First-principles data

1. homogeneous gas reaction in which MoCl₄ and AlI₃ swap ligands to yield MoCl₃I and AlClI₂: CCSD(T)//ωB97X-D3(BJ) (remark: not checked against measurements) ΔH_r(T = 298 K) -23.5 kJ/mol
2. YNiGa intermetallic (Pnma, no. 62), r²SCAN meta-GGA geometry, axes labelled c, a, b from longest to shortest: r2SCAN+SOC resistivity–mean free path product for transport along a, constant-λ approximation 14.9 ×10⁻¹⁶ Ω m², ρ₀λ product along b (constant mean free path approximation) 12.9 ×10⁻¹⁶ Ω m², c-axis ρ₀λ figure of merit in the constant-mean-free-path approximation 23.5 ×10⁻¹⁶ Ω m², product of bulk resistivity and electron mean free path ρ_0λ (constant λ, conductivity averaged over directions) 16.0 ×10⁻¹⁶ Ω m²
3. fluorinated (10-10) facet of wurtzite-phase ZnO carrying 11.9 F per square nanometre, reaction Zn* + F* + Hdmae(g) → Zn(dmae)* + HF(g) (dmae = 2-dimethylaminoethoxide) at a top Zn atom (originally bonded to 4 F and 1 O), periodic surface cell, 1.34 nm² in area: RPBE//r2SCAN+rVV10 (remark: not checked against measurements; the surface is metastable, as it has a lower form) ΔE of ligand uptake -0.42 eV
4. rutile tin dioxide (P4₂/mnm, no. 136), magnesium-on-tin substitution (MgSn), charge 0, spin 1, about C2v symmetry, nucleus: Sn with 6 O at 2.03 to 2.08 Å, 3.58 Å from the atom with the most spin, mean of 4 alike: r2SCAN on HSE06 geometries net spin within the atom's Voronoi cell -0.001 electrons